Simulation summary

Crystal & System & Method & Remark & Result \\
\hline
SiH(NMe2)3 adsorbed on hydroxylated monoclinic HfO2(-111), with 2.3 terminal OH and 2.3 bridging OH per nm² & coverage 0.76 per nm², intact & RPBE-D3//r²SCAN+rVV10 & not checked against measurements & binding energy to the surface (negative if bound) -1.15 eV \\
SiOCH model surface of methylated a-SiO₂ (2.8 Si-CH₃/nm², 1.4 OH/nm²) & reaction [C5H9O2]* + Ru(tmm)(CO)3 → [C5H9O2]Ru(tmm)(CO)2* + CO (Ru(tmm)(CO)3 = tricarbonyl(trimethylenemethane)ruthenium) at a full inhibitor layer of pivalic acid (bound by tBuCOOH + OH* → C5H9O2* + H2O; 0.7 per nm²), surface cell area 1.45 nm², p = 10 Pa & transition-state theory on optB88-vdW//r²SCAN+rVV10 & not checked against measurements; an unconfirmed saddle; one patch of a glass that a learned potential made; the slab may have a lower form; with estimated vibrations & decadic logarithm of the rate coefficient in s⁻¹ for reaction out of the adsorbed state at 250 °C -6.2 \\